Computed values

tetragonal ordered MgS0.5Se0.5 [P-4m2] was studied in GW (G0W0@PBEsol), where its calculated band gap Eg equals 4.23 eV.
a (11-20)-oriented trigonal In2AlP2As surface [P3m1] (6.1 Å thick film) was studied in HSEsol, where its calculated band gap Eg equals 1.09 eV.